Computed values

1. Ti on S's site in free-standing monolayer 2H-WS2: DFT-HSE06 (remark: not checked against measurements) formation energy when neutral (from hcp Ti and α-S) 2.94 eV
2. Se-site NH2 substitutional in a freestanding trigonal-prismatic (2H) WSe2 monolayer: r2SCAN+rVV10 (remark: a lower bound, as the guest's own compounds aren't counted; not checked against measurements) formation energy when neutral (W-rich, with N from N2 gas and H from H2 gas) 0.30 eV, formation energy when neutral (Se-rich, with N from N2 gas and H from H2 gas) 1.11 eV
3. W on Mo's site in free-standing monolayer 2H-MoS2: DFT-HSE06 (remark: not checked against measurements) formation energy when neutral (from bcc W and bcc Mo) 0.16 eV
4. Ti_Mo–V_Te complex in free-standing monolayer 2H-MoTe2: rev-vdW-DF2 (remark: not checked against measurements) formation energy when neutral (from hcp Ti, bcc Mo and solid Te) 1.71 eV